Computed values

| crystal | functional | calculated electronic band gap [eV] | experiment |
|---|---|---|---|
| 2H-silver gallate | TPSSh | 1.53 | AgGaO2 (β, cristobalite type): band gap = 2.18 eV |